According to r2SCAN+rVV10, monoclinic gallium molybdenum oxide (GaMoO₄) (space group C2/m) has a static dielectric constant of 41.5.
At the r2SCAN+D4 level, Si2AsH (space group Pnma) shows a smallest energy separation to the next band among states near the valence band maximum of 0.02 eV, a smallest principal effective mass of holes of 0.80 m₀, a highest hole effective mass in any crystal direction of 1.84 m₀, a splitting between the top two valence bands at the VBM of 0.10 eV and a mean conduction-band effective mass parallel to the layers of 0.43 m₀.
At the r2SCAN level, orthorhombic calcium monocarbide (space group Cmcm) shows a formation energy from the elements of 0.15 eV atom⁻¹.
According to r2SCAN, monoclinic strontium mercury uranium oxide (Sr₂HgUO₆) (space group C2/m) has a ρ_calc of 6.95 g/cm3 and a cohesive energy of the solid of 5.38 eV atom⁻¹.
At the r2SCAN level, tetragonal potassium lanthanum niobium oxide (K₂LaNb₅O₁₅) (space group P4/mbm) shows a ρ_calc of 4.90 g/cm3, a formation energy ΔE_cp relative to the most competing phases of -13 meV per atom and a cohesive energy of the solid of 6.50 eV atom⁻¹.
According to an optimally tuned hybrid (PBE-based, with a spin-orbit correction), hexagonal lanthanum(III) chloride has a theoretical band gap indirectness (E_dir − E_g) from the optimally tuned hybrid of 0.00 eV.
According to r2SCAN+rVV10, monoclinic AgAs₂NaTe₄ (space group C2/m) has a cell volume per atom of 27.4 A^3/atom.
According to HSE06, Na2CoScO4 (space group P2/m) has a theoretical E_g^dir of 3.78 eV.